Calculated properties

Q: What does r2SCAN give for the (110) surface plane of Ga3 La2 Zn1 (space group No. 69)?
A: The electron work function is 3.22 eV.